Computed values

B3LYP run on RbTlZn2Sb2 [No. 164], neutral thallium antisite on the rubidium site, calculated in a cell of 24 atoms finished: computed largest energy gap near the Fermi level = 1.419 eV, computed occupied-unoccupied gap = 1.419 eV